lone Ru adatom at a step of Rh(100) whose edge runs along a close-packed row | GGA-PBEsol (remark: functionals disagree on its spin) | first-neighbour Rh distance at the step foot 2.46 Å | qB at the foot of the step 0.18 e | Hirshfeld local magnetic moment magnitude at the bottom of the step 0.57 μB
amorphous Si3N4 with 4.3 NH2 and 4.3 NH per nm², reaction N-H* + MoO2Cl2 → N-MoO2Cl* + HCl at a full inhibitor layer of 1,2,4-triazole (bound by triazole + NH2* → C2H2N3* + NH3; 3.4 per nm²), 1.16 nm² cell, gas at 10 Pa | transition-state theory on ωB97M-V//r²SCAN+rVV10 (remark: not checked against measurements; its edge-sharing tetrahedra may be unusually reactive; one patch of a glass that a learned potential made; other bonds change too; the slab has a lower form; with estimated vibrations) | log10(k_rev/s⁻¹) at 400 °C 8.6 | −kB d ln k_des/d(1/T) of the gaseous product at 400 °C 0.62 eV | lg(k_des/s⁻¹) for gaseous product desorption, T = 400 °C 10.9
gaseous SnCl3(O2CH)⁻, doublet, anion of: trichloro(formato)tin | ωB97X-D3(BJ) | highest chlorine atomic spin population (Hirshfeld) 0.21 | Hirshfeld spin population on the formato ligand 0.04
the gas-phase dissociation TiCl3(OtBu)⁺ → TiCl2(OtBu)⁺ + Cl | ωB97M-V//ωB97X-D3(BJ) (remark: not checked against measurements; the ion is at best metastable) | reaction energy for dissociation at 0 K 1.86 eV
Al(N(CH₃)₂)3 on the Al/Co-terminated CoAl(110) surface | r²SCAN+rVV10//rev-vdW-DF2 (remark: the same calculation in rev-vdW-DF2 missed its lab check on binding energies; the slab's lower magnetic state isn't used) | harmonic free energy of adsorption at 10 Pa and 200 °C -1.18 eV | harmonic free energy of adsorption at 10 Pa and 300 °C -0.87 eV | harmonic free energy of adsorption at 10 Pa and 400 °C -0.57 eV
low-density a-InGaZnO₄ model with ρ = 4.75 g·cm⁻³, In atom (with a share of the trapped electrons; neighbours O at 2.13 and 2.42 Å; nearest metal Zn at 3.34 Å; 2.55 Å from the defect) at interstitial H (charge -1; as a hydroxyl; nearest metals Zn at 2.4 Å, In at 2.6 Å, In at 2.6 Å, In at 2.9 Å and Zn at 3.2 Å) | r²SCAN (remark: such values missed their lab check, which had only other elements; a learned potential made the glass; it may ionize in a larger cell; metals trap two of the electrons, and in HSE06 such forms are almost never as stable as charge +1) | quadrupole coupling constant C_Q of ¹¹⁵In -437 MHz | quadrupolar asymmetry parameter ηQ 0.51
the reaction Si3H8* → SiH3SiH2* + SiH3* on Co/Si-terminated CoSi(100) | optB88-vdW//rev-vdW-DF2 (remark: the same calculation in rev-vdW-DF2 missed its lab check; an adsorbate has partly split; it probably has a faster way to split) | Ea from the adsorbed reactant 0.37 eV
amorphous SiO₂ with 4.1×10¹⁴ OH/cm², reaction O-H* + SiH(NMe2)3 → O-SiH(NMe2)2* + HNMe2 (SiH(NMe2)3 = tris(dimethylamino)silane) at a full inhibitor layer of (dimethylamino)trimethylsilane (bound by SiMe3(NMe2) + H* → SiC3H9* + C2H7N; 2.8 per nm²), less one molecule per cell,, 1.45 nm² supercell | r²SCAN+rVV10 (remark: not checked against measurements; a higher saddle may lie on the way; an unconfirmed saddle; one patch of a glass that a learned potential made; the slab has a lower form) | transition-state energy referenced to the reactants at infinite separation 0.19 eV | activation barrier from the adsorbed state 0.89 eV | inhibitor-induced shift in transition-state energy (inhibited minus uninhibited surface, each at its best site) 0.85 eV
gas-phase ion-pair formation e⁻ + GeMe2(SiH3) → GeMe(SiH3)⁺ + CH3⁻ + e⁻ | B2GP-PLYP-D3(BJ)//ωB97X-D3(BJ) (remark: not checked against measurements) | reaction threshold energy from thermochemistry at 0 K 9.92 eV
single gas-phase pair of neutral V and Zn atoms, lowest electronic state found, head-on collision, vs. center-of-mass energy | scalar-relativistic Hartree-Fock (remark: not checked against measurements) | closest-approach distance at 1000 eV 0.523 Å | closest-approach distance at 3000 eV 0.3648 Å
monoclinic ZrO₂(1̄11), hydroxylated (4.5 bridging OH per nm²), reaction O-H* + Ru(dmpd)2 → O-Ru(dmpd)* + Hdmpd (Ru(dmpd)2 = bis(2,4-dimethylpentadienyl)ruthenium), lateral cell area 1.33 nm², under 10 Pa of gas | transition-state theory on ωB97M-V//r²SCAN+rVV10 (remark: r2SCAN+rVV10 missed its lab check on sticking probabilities; an upper limit) | lg(r_net / s⁻¹) per site, competing pathways excluded, T = 150 °C -6.2 | lg(r_net / s⁻¹) per site, competing pathways excluded, T = 250 °C -5.1 | lg(r_net / s⁻¹) per site, competing pathways excluded, T = 350 °C -4.5 | lg(r_net / s⁻¹) per site, competing pathways excluded, T = 450 °C -4.1
gas-phase dissociative ionization e⁻ + La(tBu)Cl2 → La(tBu)Cl + Cl⁺ + 2 e⁻ | PBE0-D3(BJ)//ωB97X-D3(BJ) (remark: not checked against measurements) | reaction threshold energy from thermochemistry at 0 K 18.28 eV